compound & symmetry & system & method & remark & result & lab value \\
\hline
hexagonal DyPtAu & P-62m, no. 189 & - & DFT-r2SCAN & - & mean atomic volume 20.3 A^3/atom & - \\
orthorhombic Ti₈Si & Pca2₁, no. 29 & - & DFT-r2SCAN & - & mean atomic volume 16.8 A^3/atom & - \\
AlVSeS3 & P21/m & - & r2SCAN+rVV10 & - & formation enthalpy -1.00 eV atom⁻¹ & - \\
t-HfO₂ & - & (103)-oriented surface & DFT-r2SCAN & - & surface energy γ 1.35 J/m^2 & - \\
Mn2Fe2AlB4 & Immm & - & DFT-PBEsol & - & mean atomic volume 8.5 A^3/atom & - \\
tetragonal Sc₃N & I4/mmm, no. 139 & - & DFT-r2SCAN & - & mean atomic volume 18.1 A^3/atom & - \\
tetragonal FeCoAl₂ & I4/mmm, no. 139 & - & DFT-r2SCAN & - & magnetic moment per atom 0.00 Bohr magnetons per atom & - \\
tetragonal RbLi(NO₃)₂ & P-4m2, no. 115 & - & DFT-HSE06 & - & calculated band gap E_g 5.41 eV & - \\
tetragonal CsAsTe & I-4, no. 82 & - & r2SCAN+rVV10 & - & calculated band gap E_g 1.47 eV & - \\
Mn2V2O7 & Fdd2 & - & r2SCAN+U & - & ρ_calc 3.71 g cm⁻³; energy above the lowest-energy combination of other phases 22 meV/atom & Mn2V2O7 (thortveitite type, C2/m): density = 3.79 g/cm³ (pycnometry) \\
hexagonal Sr₃RuO₅ & P6₃/mmc, no. 194 & - & DFT-r2SCAN & the magnetic order is undecided & largest local moment 0.31 μ_B; μ_0M_s 0.05 T; absolute value of the spin polarization at E_F 22 %; energy advantage of parallel spin alignment over the best alternative arrangement 0.0 meV per magnetic atom & - \\
orthorhombic Gd₂NF₃ & Ibam, no. 72 & - & DFT-r2SCAN & - & largest local moment 6.83 μ_B; μ_0M_s 0.00 T; energy advantage of parallel spin alignment over the best alternative arrangement -3 meV per magnetic atom & - \\